Q: What does optB86b-vdW on r²SCAN geometries give for Fe migration by the vacancy mechanism in Os in P63/mmc (on Os's site, paired with a vacancy of Os)?
A: The transition-state iron magnetic moment is 1.18 μ_B.

Task: estimate the LAK on r²SCAN geometries result for an O atom (bonded to 2 In and 1 Zn; 2.95 Å from the defect) at an O vacancy (charge +2; the missing O was bonded to 2 In and 1 Zn; nearest metals Zn at 2.3 Å, In at 2.3 Å, In at 2.8 Å, In at 3.1 Å and In at 3.2 Å) in amorphous phase of In-Ga-Zn-O with 2:1:3 cation stoichiometry (remark: such values missed their lab check; a learned potential made the glass).
Answer: ¹⁷O NMR quadrupolar coupling parameter C_Q 4.04 MHz

Task: estimate the r²SCAN on HSE06 geometries result for C on O's site next to Sr on Hf's site in monoclinic HfO2 in P21/c (charge -1, spin 1/2, on the O site with 3 Hf at a mean 2.08 Å, about C1 symmetry, nucleus: Hf with 7 O at 2.04 to 2.23 Å, 3.11 Å from the atom with the most spin) (remark: the isotropic part lacks core polarization).
Answer: A$_{iso}$(¹⁷⁷Hf) 23.9 MHz and ¹⁷⁷Hf dipolar HFC A$_{dip}$ (A∥ = A$_{iso}$ + 2A_dip) 1.58 MHz

Q: What does r²SCAN on HSE06 geometries give for Cr on B's site in BN in F-43m (charge 0, spin 3/2, about C2v symmetry, nucleus: B with 4 N at 1.53 to 1.58 Å, 2.6 Å from the atom with the most spin, mean of 2 alike)?
A: The e²qQ/h for ¹¹B is 0.27 MHz and the site spin magnetisation (Voronoi-cell integration) is 0.014 electrons.

Q: What does optB88-vdW//rev-vdW-DF2 give for decomposition of adsorbed Al(CH$_3$)F$_2$ to adsorbed AlF$_2$ and adsorbed CH$_3$ on Al/Ru-terminated RuAl(110) (remark: this method puts whole depositions too far uphill)?
A: The energy change of the surface reaction, each species adsorbed on its own is -0.01 eV.

Q: What does binary-encounter-Bethe (BEB) theory on G0W0 levels//ωB97X-D3(BJ) give for gaseous SiMe2Cl (name: chlorodimethylsilicon) (remark: not checked against measurements)?
A: The Maxwellian-averaged ionization rate coefficient at an electron temperature of 2 eV is 4.4e-16 m³/s, the Maxwellian-averaged ionization rate coefficient at an electron temperature of 3 eV is 3.2e-15 m³/s, the Maxwellian-averaged ionization rate coefficient at an electron temperature of 5 eV is 2e-14 m³/s and the Maxwellian-averaged ionization rate coefficient at an electron temperature of 10 eV is 9.9e-14 m³/s.

Task: estimate the B2GP-PLYP-D3(BJ)//ωB97X-D3(BJ) result for the gas-phase dissociative ionization e⁻ + AsH(NEtMe)2 → AsH(NEtMe) + NEtMe⁺ (rearranged) + 2 e⁻ (remark: not checked against measurements).
Answer: thermodynamic threshold energy at 0 K 7.45 eV

Task: estimate the B2GP-PLYP-D3(BJ)//ωB97X-D3(BJ) result for the gas-phase ion-pair formation e⁻ + La(NH2)(NEtMe)2 → La(NH2)(NEtMe)⁺ + NEtMe⁻ + e⁻ (remark: not checked against measurements).
Answer: thermodynamic threshold energy at 0 K 7.59 eV